Calculated properties

Al4PAs3 (Pmm2, no. 25) by PBEsol → aggregate shear-wave velocity V_S 3.479 km s⁻¹, elastic Debye temperature θ_D 409.7 K
K3Bi3TeS2Se3 (Cm, no. 8) by PBEsol → aggregate shear-wave velocity V_S 1.917 km s⁻¹, elastic Debye temperature θ_D 204.8 K
iron gallium telluride (FeGa2Te4) (P-42m, no. 111) by PBEsol (remark: not the ground state) → aggregate shear-wave velocity V_S 1.790 km s⁻¹, elastic Debye temperature θ_D 193.0 K
In2SbAsS6 (Pmn21) by r²SCAN → aggregate shear-wave velocity V_S 1.659 km s⁻¹, elastic Debye temperature θ_D 189.3 K
K2Al2Po3Te (Fmm2, no. 42) by PBEsol → aggregate shear-wave velocity V_S 1.486 km s⁻¹, elastic Debye temperature θ_D 153.2 K
strontium zirconium lead oxide (SrZrPb2O7) (C2, no. 5) by PBEsol → aggregate shear-wave velocity V_S 2.558 km s⁻¹, elastic Debye temperature θ_D 353.4 K
Sr2Mg5Ga3 (Amm2) by HSE06 → aggregate shear-wave velocity V_S 2.507 km s⁻¹, elastic Debye temperature θ_D 281.0 K
TiMnAlGa intermetallic (I4/mmm, no. 139) by r²SCAN (remark: doubtful) → aggregate shear-wave velocity V_S 3.592 km s⁻¹, elastic Debye temperature θ_D 481.4 K
RbKCd2Cl4Br2 (I4/mmm, no. 139) by LDA → aggregate shear-wave velocity V_S 1.981 km s⁻¹, elastic Debye temperature θ_D 216.9 K
In2AlGaAs2Sb2 (Pm, no. 6) by HSE06 → aggregate shear-wave velocity V_S 2.468 km s⁻¹, elastic Debye temperature θ_D 267.0 K
silver aluminum gallium oxide (Ag3Al2GaO6) (C2/m, no. 12) by MACE-MPA-0 (machine-learned potential) → aggregate shear-wave velocity V_S 3.177 km s⁻¹, elastic Debye temperature θ_D 464.3 K
Sc6Ni2PdZn3 (Cmmm) by MACE-MPA-0 (machine-learned potential) → aggregate shear-wave velocity V_S 2.780 km s⁻¹, elastic Debye temperature θ_D 354.0 K